Q: What does HSE give for As2SnTeSe4 (No. 1)?
A: The theoretical smallest direct gap is 1.690 eV.

Task: estimate the r²SCAN result for Co4Ga3Ge (No. 166).
Answer: heat of formation -0.14 eV/atom